Calculated properties

VBO₄ (space group C222₁)
functional: hybrid DFT (HSE06)
ΔEf: -2.41 eV atom⁻¹

NiVO₅As (space group C2/c)
functional: r²SCAN+U
ΔEf: -1.75 eV atom⁻¹